Computed values

* As<sub>3</sub>ScSe<sub>2</sub>Te<sub>4</sub> (R3m): LDA (remark: doubtful: it includes the strain energy of another functional's geometry) formation energy -0.4 eV/atom